Calculated properties

DFT-r2SCAN run on HfRhP [P-62m], on the lattice of TaRhP finished: phonon resistivity ρph perpendicular to c at T = 300 K = 152.2 μΩ·cm, phonon contribution to the c-axis resistivity at 300 K = 130.4 μΩ·cm, λe-ph = 0.676, electronic mean free path at T = 300 K = 2.427 nm
DFT-PBEsol run on WTaMoRu [P4mm], on the lattice of TiTaMoRu finished: phonon resistivity ρph perpendicular to c at T = 300 K = 45.18 μΩ·cm, phonon contribution to the c-axis resistivity at 300 K = 56.50 μΩ·cm, λe-ph = 0.977, electronic mean free path at T = 300 K = 3.730 nm
DFT-PBEsol run on rhombohedral TiZrC [No. 166] finished: phonon resistivity ρph perpendicular to c at T = 300 K = 19.04 μΩ·cm, phonon contribution to the c-axis resistivity at 300 K = 45.02 μΩ·cm, λe-ph = 0.274, electronic mean free path at T = 300 K = 7.101 nm
DFT-r2SCAN run on TiCu2Al [P63/mmc] finished: phonon resistivity ρph perpendicular to c at T = 300 K = 32.51 μΩ·cm, phonon contribution to the c-axis resistivity at 300 K = 27.57 μΩ·cm, λe-ph = 0.269, electronic mean free path at T = 300 K = 6.908 nm